## CoCu [P-3m1, No. 164]
GGA-PBEsol results
ΔH_f: 0.06 eV per atom